First-principles data

Bi1 Nb1 O6 Rb2 in Fm3̄m, No. 225 by G0W0 from r2SCAN, with spin-orbit coupling where it matters, averaged at 300 K, over all directions => mean electron mass by G0W0 0.26 mₑ
cubic barium zirconate in Pm3̄m, No. 221, start: r²SCAN, carriers: electrons by G0W0 from r2SCAN, with spin-orbit coupling where it matters, averaged at 300 K, over all directions => mean electron mass by G0W0 0.57 mₑ
ScAlCO in R-3m, start: r²SCAN, carriers: electrons by G0W0 from r2SCAN, with spin-orbit coupling where it matters, averaged at 300 K, over all directions => mean electron mass by G0W0 0.43 mₑ
Te4 Tl1 Y1 in I4/mcm, No. 140, start: r²SCAN, carriers: electrons by G0W0 from r2SCAN, with spin-orbit coupling where it matters, averaged at 300 K, over all directions => mean electron mass by G0W0 0.40 mₑ
B3 C11 F2 Li5 in P3, No. 143, start: r²SCAN, carriers: electrons by G0W0 from r2SCAN, with spin-orbit coupling where it matters, averaged at 300 K, over all directions => mean electron mass by G0W0 0.17 mₑ
K2 Pd3 Te4 in Fddd, No. 70, start: r²SCAN, carriers: electrons by G0W0 from r2SCAN, with spin-orbit coupling where it matters, averaged at 300 K, over all directions => mean electron mass by G0W0 0.55 mₑ
Ba2 Nb1 O6 Tl1 in I4/m, No. 87 by G0W0 from r2SCAN, with spin-orbit coupling where it matters, averaged at 300 K, over all directions => mean electron mass by G0W0 0.34 mₑ